We ran r²SCAN+rVV10 on a free-standing θ-Al2O3(010) slab (C2/m) with 7 cation layers (indices defined for lattice constants 11.8, 2.9, 5.6 Å, nothing adsorbed) (remark: this method missed its lab check; it may have no barrier to the lower form; only metastable) and found that its interlayer relaxation between cation layers 1 and 2 relative to the bulk (numbered from the surface, averaged over both faces) is 6.5 %, its interlayer relaxation between cation layers 2 and 3 relative to the bulk (numbered from the surface, averaged over both faces) is -1.0 % and its interlayer relaxation between cation layers 3 and 4 relative to the bulk (numbered from the surface, averaged over both faces) is 0.7 %.

We ran r²SCAN ΔSCF on r²SCAN+rVV10 geometries on a C atom (bonded to 3 H and N; one of 3 alike) of intact adsorbed AlH3(NMe3) on clean NiSi(010) surface (indexed in Pnma with b as the shortest axis) (at a coverage of 0.89/nm²) (remark: not checked against measurements; the thin slab distorts; the surface is metastable, as it has a lower form; at best metastable, as a reacted form is lower) and found that its initial-state part of the C 1s shift (relative to C bonded to 3 H and N in gaseous AlH3(NMe3), after adding the adsorbate-free surface's work function) is 1.78 eV.

We ran HSE06-D3(BJ)//r²SCAN+rVV10 on the etch step (*O)3SiF + PF5(g) → (*O)2SiF2 + *OPF4 (PF5 breaking the Si-O back bond) on α-cristobalite SiO2(101) at a single-silanol coverage of 4.9 groups/nm² (cell area 1.63 nm²) (remark: r2SCAN+rVV10 missed its lab check on barriers) and found that its E(TS) − E(adsorbed reactants) is 1.23 eV, its transition state energy E_TS referenced to the free reactants is 0.95 eV, its E_a,rev is 0.38 eV and its overall forward barrier (maximum energy rise between any two states in reaction order) is 1.23 eV.

We ran RPBE//rev-vdW-DF2 on the reaction MoO2Br2* + Si* → MoO2Br* + SiBr* on the Mo(321) surface (remark: this method puts whole depositions too far uphill) and found that its energy of reaction with all species adsorbed separately is 1.25 eV.